ScPt6Cd in P4/mmm (on the lattice of ScPt6Zn) was studied in DFT (PBEsol), where its B_0 equals 275 GPa. Pb2Si2CGe3 in Cmm2 was studied in SOGGA, where its cell volume per atom equals 22 Å³/atom. Cs2ZnSnTeSe3 in Cm was studied in MACE-MPA-0 (machine-learned potential), where its enthalpy of formation equals -0.8 eV/atom. Within DFT (r2SCAN), YPd2Al3 in P6/mmm (on the lattice of UPd2Al3) is found to have a B_0 of 117 GPa. Within hybrid DFT (HSE06), NiPt3Se4 in Fmmm (remark: doubtful) is found to have a theoretical band-gap energy of 0.7 eV. Cs2Cu2HfSe4 in C2 was studied in DFT (LDA) (remark: doubtful: it includes the strain energy of another functional's geometry), where its enthalpy of formation equals -0.8 eV/atom. titanium(IV) selenide in P42/mnm was studied in DFT (PBEsol), where its density of states N(E) averaged over approximately E_F ± 0.2 eV equals 0.211 states/eV per atom. Within EAM (force field), Ti7CoCu8 in Pmm2 (-3% uniaxial strain along [001]) is found to have a cell volume per atom of 14 Å³/atom. Within DFT (PBEsol), Cs2Sr2PAs in P4mm (-1.5% biaxial strain in the (001) plane) is found to have a theoretical band-gap energy of 1.2 eV. NiAg5In4 in C2/m (-1.2% biaxial strain in the (001) plane) was studied in DFT (PBEsol), where its density of states N(E) averaged over approximately E_F ± 0.2 eV equals 0.419 states/eV per atom, its strain energy per atom equals 2.010 meV per atom and its avg. in-plane stress (+ = tension) equals -1.419 GPa. Within MACE-MPA-0 (machine-learned potential), Eu2STe in P4/mmm (remark: without LO-TO splitting) is found to have a highest phonon wavenumber at q = 0 (without LO–TO splitting) of 154 cm^-1. sodium trichloride in R-3m (+1% uniaxial strain along [1-100]) was studied in MS1 (remark: doubtful: the cells may differ in a second way, such as a distortion that only some of them made, so their differences needn't come from the stated change), where its theoretical band-gap energy equals 2.8 eV.